First-principles data

Within r²SCAN, Ca₂Al₂O₅ in Pmna is found to have a crystallographic density D_x of 3.49 g/cm3, a ΔE vs. competing phases of 180 meV atom⁻¹ and a cohesive energy of 5.97 eV per atom. Experimentally, Ca2Al2O5 (orthorhombic, Ima2) has a density of 3480 kg/m³ (prepared at 2500 MPa, X-ray density).
Within r²SCAN, CoNi₂OsRhPt₄ in I4mm is found to have a crystallographic density D_x of 17.00 g/cm3, a ΔE vs. competing phases of 31 meV atom⁻¹, a cohesive energy of 5.67 eV per atom and a Fermi-level density of states of 0.93 per eV per atom.
NaSr₅Zn₆O₁₂ in P2₁ was studied in r²SCAN, where its crystallographic density D_x equals 5.34 g/cm3, its ΔE vs. competing phases equals 28 meV atom⁻¹, its cohesive energy equals 4.33 eV per atom and its Fermi-level density of states equals 0.24 per eV per atom.
Within r²SCAN, SrCa₂Br₂F₄ in I4/mmm is found to have a crystallographic density D_x of 3.93 g/cm3, a ΔE vs. competing phases of 48 meV atom⁻¹ and a cohesive energy of 4.94 eV per atom.
Within r2SCAN+rVV10, ZnGa₂SnN₄ in Pmn2₁ is found to have a crystallographic density D_x of 6.42 g/cm3, a ΔE vs. competing phases of 9 meV atom⁻¹ and a cohesive energy of 4.22 eV per atom.
Within r²SCAN, CoNi3Pt2 in P2/c is found to have a crystallographic density D_x of 13.90 g/cm3, a ΔE vs. competing phases of 42 meV atom⁻¹, a cohesive energy of 5.08 eV per atom and a Fermi-level density of states of 0.86 per eV per atom.
Within r2SCAN+U, La₈Ni₃CoO₁₆ in P2/m is found to have a crystallographic density D_x of 6.93 g/cm3 and a ΔE vs. competing phases of 11 meV atom⁻¹.
Ba₄Cu₃O₆(O₂) in Cmcm was studied in r2SCAN+U+rVV10, where its crystallographic density D_x equals 5.89 g/cm3 and its ΔE vs. competing phases equals 20 meV atom⁻¹.
Within r²SCAN, Nb₃Ru in Fm3̄m is found to have a crystallographic density D_x of 9.48 g/cm3, a ΔE vs. competing phases of 14 meV atom⁻¹, a cohesive energy of 6.61 eV per atom and a Fermi-level density of states of 0.57 per eV per atom.
β-brass (CuZn) was studied in r²SCAN, where its crystallographic density D_x equals 8.61 g/cm3, its ΔE vs. competing phases equals 2 meV atom⁻¹, its cohesive energy equals 2.79 eV per atom and its Fermi-level density of states equals 0.23 per eV per atom. Experiment gives it a density of 8.32 g/cm³ (zhanghengite, calculated from X-ray cell).
NaCdInBr₄ in Pnma was studied in r²SCAN, where its crystallographic density D_x equals 4.48 g/cm3, its ΔE vs. competing phases equals 12 meV atom⁻¹ and its cohesive energy equals 2.59 eV per atom.
CsMnN₂ in Cmce was studied in r²SCAN, where its crystallographic density D_x equals 4.73 g/cm3, its ΔE vs. competing phases equals 38 meV atom⁻¹, its cohesive energy equals 3.74 eV per atom and its Fermi-level density of states equals 0.24 per eV per atom.